Simulation summary

Q: What does SevenNet-0 (machine-learned potential) give for the LiSbSe₂(010) surface (Cm, #8) (t_film = 11.4 Å) (remark: doubtful)?
A: The surface energy σ is 0.06 J/m2.

Task: estimate the PBEsol result for the GaAl₆(100) surface (C2/m, #12) (t_film = 4.7 Å).
Answer: surface energy σ 1.03 J/m2

Task: estimate the r2SCAN+rVV10 result for the NiAl₃(11-20) surface (R-3m, #166) (t_film = 5.7 Å) (remark: doubtful: it includes the strain energy of another functional's geometry).
Answer: surface energy σ 1.56 J/m2

Task: estimate the PET-MAD-S 1.6 (machine-learned potential) result for the (010) surface of Hf2ZrWC4 (C2/m) (6.4 Å film).
Answer: surface energy σ 3.23 J/m2

Task: estimate the PBE result for the (001) surface of rock-salt ScN (Fm-3m) (4.5 Å film).
Answer: surface energy σ 1.16 J/m2

Q: What does PET-OMat-S (machine-learned potential) give for the (110) surface of PtNiSi2 (P4mm) (6.9 Å film)?
A: The surface energy σ is 0.73 J/m2.

Task: estimate the PBEsol result for the PtNiGeSi(010) surface (P2₁/m, #11) (t_film = 3.5 Å).
Answer: surface energy σ 1.31 J/m2

Q: What does rev-vdW-DF2 give for the TaNb₂CN₂(001) surface (Immm, #71) (t_film = 14.2 Å) (remark: doubtful: it includes the strain energy of another functional's geometry)?
A: The surface energy σ is 2.09 J/m2.

Q: What does PBE give for the Ag(110) surface (t_film = 7.2 Å)?
A: The surface energy σ is 0.88 J/m2.
Measurements on Ag (Fm-3m) find a mean surface energy of 1.14 J/m² (crystal-vapor).

Q: What does PET-MAD-S 1.6 (machine-learned potential) give for the Co₂NiSi₆(100) surface (I4/mmm, #139) (t_film = 3.8 Å)?
A: The surface energy σ is 1.74 J/m2.

Q: What does PBEsol give for the Ga₂CO(11-20) surface (R3m, #160) (t_film = 4.9 Å)?
A: The surface energy σ is 1.40 J/m2.

Q: What does r2SCAN+D3(BJ)-ATM give for the TiAl₂(100) surface (Cmmm, #65) (t_film = 3.9 Å)?
A: The surface energy σ is 2.06 J/m2.

Task: estimate the PBEsol result for the TiNbGe₂(010) surface (Cmmm, #65) (t_film = 4.7 Å).
Answer: surface energy σ 1.14 J/m2

Task: estimate the MACE-MPA-0 (machine-learned potential) result for the BaAgAs(11-20) surface (P6₃/mmc, #194) (t_film = 6.8 Å).
Answer: surface energy σ 0.69 J/m2

Q: What does MACE-MPA-0 (machine-learned potential) give for the chalcopyrite CuGaSe₂(110) surface (I-42d, #122) (t_film = 5.9 Å)?
A: The surface energy σ is 0.30 J/m2.

Task: estimate the PBEsol result for the (010) surface of Th2SiGe (Pmc21) (17.6 Å film).
Answer: surface energy σ 1.57 J/m2

Q: What does PBEsol give for the CoNiGe₂(010) surface (Pmc2₁, #26) (t_film = 5.9 Å) (remark: doubtful: it includes the strain energy of another functional's geometry)?
A: The surface energy σ is 2.02 J/m2.

Q: What does PBE give for the B27 TiSi(001) surface (t_film = 7.5 Å)?
A: The surface energy σ is 2.43 J/m2.

Q: What does PET-OMAD-S (machine-learned potential) give for the (10-10) surface of hcp Hf (P63/mmc) (21.9 Å film)?
A: The surface energy σ is 1.78 J/m2.

Task: estimate the PBEsol result for the rock-salt BaTe(110) surface (Fm-3m, #225) (t_film = 14.8 Å).
Answer: surface energy σ 0.56 J/m2

Q: What does SevenNet-0 (machine-learned potential) give for the V₂CAs MAX phase(11-20) surface (t_film = 4.6 Å)?
A: The surface energy σ is 2.04 J/m2.

Q: What does MACE-MPA-0+D3(BJ) (machine-learned potential) give for the (010) surface of TaNbO5 (P21/m) (5.7 Å film)?
A: The surface energy σ is 0.79 J/m2.

Q: What does AM05 give for the TiMoN₂(10-10) surface (P-3m1, #164) (t_film = 4.9 Å) (remark: doubtful: it includes the strain energy of another functional's geometry)?
A: The surface energy σ is 2.22 J/m2.

Q: What does PET-OMat-S (machine-learned potential) give for the (001) surface of Ag4WO4 (I4/mmm) (9.7 Å film)?
A: The surface energy σ is 0.26 J/m2.